Q: What does PBEsol give for ordered Ta$_{0.5}$Nb$_{0.5}$Mo$_4$ [P4/m, #83] (biaxial ε$_∥$ = +1%, (100) plane)?
A: The atomic volume is 16 Å^3/atom.

Task: estimate the PBEsol result for ordered In$_{0.2}$Sc$_{0.8}$N [I4/m, #87] (biaxial ε$_∥$ = +0.75%, (001) plane).
Answer: calculated lowest direct bandgap 1.486 eV